| Formula | Case | Method | Remark | Result |
|---|---|---|---|---|
| low-density amorphous InGaZnO4 (5.53 g/cm³) | O atom (bonded to 2 In, 1 Ga and 1 Zn at 1.89 to 2.23 Å), defect-free, quenched sample 2 | r2SCAN with semicore states | such values missed their lab check; a learned potential made the glass; the sign means little, as η is near 1 | C_Q(¹⁷O) 2.29 MHz |
| Ru(0001), with a quarter layer of O in hcp hollows (2×2) | reaction MoO2Cl2 → MoOCl2* + O*, 1.01 nm² cell, gas at 10 Pa | transition-state theory on optB88-vdW//r2SCAN+rVV10 | r2SCAN+rVV10 missed its lab check on sticking probabilities; a higher saddle may lie on the way; with estimated vibrations | log10 of the rate constant from the adsorbed state in s⁻¹ at 250 °C 6.9 |
| hydroxylated monoclinic HfO2(-111), with 2.3 terminal OH and 2.3 bridging OH per nm² | adsorbed product of the step O-Hf(OMe)3* + H2O → O-Hf(OH)(OMe)2* + MeOH (earlier: Hf(OMe)4 monomer binds at O-H and loses OMe as MeOH), coverage 0.76 per nm² | r2SCAN on r2SCAN+rVV10 geometries | the product may have lower forms | ΔE_vac relative to the adsorbate-free surface -0.72 eV |
| amorphous SiO2 bearing 4.1 OH groups per square nanometer | Si atom (in C4H12NSi; bonded to 2 H and N, and to O of the surface) of the adsorbed product of the step O-H* + SiH2(NHtBu)2 → O-SiH2(NHtBu)* + tBuNH2, coverage 0.69 per nm² | PBEsol ΔSCF on r2SCAN+rVV10 geometries | not checked against measurements; one small patch, and a learned potential made the glass; the surface is metastable, as it has a lower form; the product may have lower forms | core-level Si 2p3/2 binding-energy shift (relative to Si bonded to 2 H and 2 N in gaseous SiH2(NHtBu)2) 1.13 eV |
| MoO(C6H6)* dissociation to Mo(C6H6)* + O* at the (321) surface of molybdenum | - | rev-vdW-DF2 | this method puts whole depositions too far uphill | reaction energy for separately adsorbed reactants and products 0.24 eV |